DFT results

Formula & Symmetry & System & Theory & Formation energy [eV] \\
\hline
La$_{3}$ZnO & Imma, orthorhombic & neutral zinc-site vacancy (V$_{Zn}$), 30-atom host supercell, chemical potentials taken from the elemental phases & r²SCAN & 1.7 \\